Computed values

amorphous InGaZnO4 (cooled at 270 K/ps), Ga atom (neighbours O at 1.81, 1.82, 1.82 and 1.92 Å; nearest metal Zn at 2.89 Å; 2.36 Å from the defect) at interstitial H (charge +1; as a hydroxyl; nearest metals Ga at 2.4 Å, Zn at 2.6 Å, Ga at 2.6 Å, In at 2.7 Å and In at 2.7 Å) by HSE06 ΔSCF on r²SCAN geometries (remark: not checked against measurements; a learned potential made the glass; without the cell's charged background, about 0.2 eV higher per unit of positive charge) -> Ga 2p core-level binding energy shift relative to the Ga average in the defect-free film 0.25 eV